DFT results

[r2SCAN+rVV10] a single Ir adatom at an A step (with a square microfacet) of Cu(111) (remark: the adatom is metastable, as it's lower once it enters or rearranges the surface): distance to the nearest Cu atom at the step's foot = 2.42 Å, Bader charge at the foot of the step = -0.52 e, absolute Hirshfeld spin moment at the foot of the step = 0.00 μB